With DFT (PBE), we obtain for HgMgS2 [P3m1] (ε_[0001] = -1%, uniaxial) a mean atomic volume of 24.9 A^3/atom. Calculations on In4Se3S [P3m1] (+1% equibiaxial strain in (0001)) with PBEsol+D3(BJ) yield a theoretical bandgap of 0.19 eV. With DFT (PBEsol), we obtain for Co2NiSi6 [Fmmm] a lattice constant a of 5.319 Å, a b-axis lattice constant of 5.323 Å, a lattice parameter c of 16.02 Å, a density ρ of 5.054 g cm⁻³ and an average nearest-neighbor distance ⟨dNN⟩ of 2.294 Å. With DFT (PBE), we obtain for Pt4Bi7Sb [R3] (+5.4% shear strain between [1-100] and [11-20]) an average nearest-neighbor distance ⟨dNN⟩ of 2.776 Å, a minimum first-shell distance around Pt of 2.706 Å and a longest center-to-vertex distance in the Pt coordination polyhedron of 2.911 Å.